First-principles data

formula; symmetry; method; remark; result
Bi3SbTe6; Pm; PBE+D3; -; enthalpy of formation -0.2 eV per atom
trigonal MgCdZnO3; P3m1, No. 156; DFT (PBE); without LO-TO splitting; highest phonon wavenumber at q = 0 (without LO–TO splitting) 507 cm^-1